Calculated properties

Within r²SCAN+rVV10, the reaction O-H* + ZnEt2 → O-ZnEt* + C2H6 (first ligand exchange) on GaN(0001), with OH on three in four of the top Ga atoms and H2O on the rest (1.05 nm² cell) (remark: other bonds change too; the polar slab has an unscreened field) is found to have an interatomic distance of the newly created Zn-O bond in the reaction product of 2.10 Å.